Computed values

When SiPtGe [Pnma] is calculated with r²SCAN-L (remark: doubtful: it includes the strain energy of another functional's geometry), the E_f is -0.18 eV/atom. We ran PET-OMat-S (machine-learned potential) on V₂InGe [P4/mmm] and found that its E_f is 0.07 eV/atom. We ran vdW-DF-cx on Mo3WO12 [Cm] (remark: doubtful: it includes the strain energy of another functional's geometry) and found that its E_f is -2.17 eV/atom. We ran DFT-PBEsol on Ba₂Sc₂S₅ [Ima2] and found that its E_f is -2.03 eV/atom. We ran SevenNet-0 (machine-learned potential) on CeFe2Al3 [P6/mmm] (remark: not the ground state) and found that its E_f is -0.38 eV/atom. When La₂IrGe [P2₁/m] is calculated with rMS-RPBEl (remark: doubtful: it includes the strain energy of another functional's geometry), the E_f is -0.75 eV/atom. We ran hybrid DFT (HSE06) on VTi₃S₄Te₄ [P3m1] (remark: doubtful: it includes the strain energy of another functional's geometry) and found that its E_f is -1.07 eV/atom. We ran DFT-PBEsol on Y4AsSb2Se [Imma] (Imma order with 62% unlike pairs) and found that its E_f is -1.46 eV/atom. We ran DFT (LDA) on RbLiHgSe₂ [I4̄m2] (remark: doubtful: it includes the strain energy of another functional's geometry) and found that its E_f is -0.92 eV/atom. When HfTi₂B₄ [Immm] is calculated with DFT-PBEsol, the E_f is -0.97 eV/atom. We ran DFT-PBEsol on SrAuIn [Pnma] and found that its E_f is -0.67 eV/atom. When LaZn₂SbAs [P4/nmm] is calculated with DFT-PBEsol, the E_f is -0.47 eV/atom. When Cs₂RuI₆ [Fm3̄m] is calculated with DFT-PBEsol, the E_f is -0.94 eV/atom. We ran vdW-DF2 on Sr₂Ir₂GeSi [P4mm] (remark: doubtful: it includes the strain energy of another functional's geometry) and found that its E_f is -0.57 eV/atom. We ran DFT-PBEsol on Zr₃Ti₂VNi₂ [C2] and found that its E_f is -0.09 eV/atom. We ran SCAN+rVV10 on Na3TaO4 [I-42m] (remark: doubtful: it includes the strain energy of another functional's geometry) and found that its E_f is -2.48 eV/atom.